{"formula": "TmPd₂Si₂", "sg": "I4/mmm", "xc": "r²SCAN", "E_form [eV atom⁻¹]": -0.95}
{"formula": "Ag2HgGeF8", "sg": "P2", "xc": "r2SCAN+D4", "E_form [eV atom⁻¹]": -1.90}